DFT results

We ran DFT-r2SCAN on ordered CdIn0.5Ga0.5AlO4 (Pm, #6) and found that its calculated smallest direct gap is 1.453 eV.

We ran DFT-HSE06 on rutile-type manganese(II) fluoride and found that its calculated smallest direct gap is 4.876 eV and its largest spin moment on one atom is 4.239 μB. In the lab, MnF2 (P42/mnm) shows a band gap of 9.0 eV (rutile) and an ordered moment of 4.98 μB (rutile, for Mn, extrapolated to 0 K).

We ran PET-OMat-S (machine-learned potential) on Pb6Se5Te (P-6m2) (remark: without LO-TO splitting) and found that its highest zone-center phonon is 131 cm⁻¹.

We ran DFT (LDA) on lead cadmium iodide (PbCdI4) (R-3m, No. 166) and found that its electron effective mass is 0.40 electron masses.

When Pb$_3$Si$_3$N$_8$ (Pm) is calculated with PET-MAD-S 1.6 (machine-learned potential) (remark: without LO-TO splitting), the highest zone-center phonon is 1009 cm⁻¹.

We ran DFT-r2SCAN on VNiSi (F$\bar{4}$3m) and found that its magnetic moment is 0.33 μB per atom.

We ran DFT-PBEsol on VW$_2$CN$_2$ (Cm) (+3% biaxial (010) strain at constant perpendicular cell length) and found that its mean distance to the nearest neighbour is 2.169 Å, its shortest distance from C to its first shell of neighbours is 2.188 Å and its longest distance from C to its first shell of neighbours is 2.204 Å.

When an isolated sheet of thallium(I) oxide (biaxially strained in plane by +1.5%) is calculated with DFT-r2SCAN, the energy relative to the unstrained cell is 1.886 meV/atom and the mean in-plane stress, positive in tension is 0.681 N/m.

When silver gallium oxide (P3m1) is calculated with DFT-r2SCAN, the formation energy is -1.08 eV per atom.

When Cs$_6$CoZnCl$_{10}$ (I$\bar{4}$2m) ([110] axis strained uniaxially by -0.8%) is calculated with PET-OMat-S (machine-learned potential), the volume is 36.5 Å³ per atom.

We ran DFT-PBEsol on NaCuHfSe$_3$ (Pnma) (uniaxial strain ∥ [001]: +3.6%, transverse dimensions constant) and found that its energy relative to the unstrained cell is 8.032 meV/atom and its uniaxial stress, positive in tension is 3.278 GPa.

When LaBiAl2O6 (P42/mcm) (-1% biaxial strain in the (001) plane) is calculated with r2SCAN+D3(BJ), the electron effective mass is 0.46 electron masses.

We ran PBE+U on Gd$_2$AuCd$_{11}$ (Pmc2$_1$) and found that its largest spin moment on one atom is 7.020 μB.

When ordered AlP$_{0.4}$As$_{0.6}$ (R3m) (-0.5% equibiaxial strain in (0001)) is calculated with DFT-PBE, the electron effective mass is 0.33 electron masses.

When hexagonal calcium hydride is calculated with PBE+D3(BJ) (remark: doubtful: it includes the strain energy of another functional's geometry), the energy relative to the Pnma structure is 44.33 meV/atom.

We ran DFT (LDA) on Co2Au2In3Al3 (Pm) (-2.4% biaxial strain in the (001) plane) and found that its calculated band gap is 0.00 eV.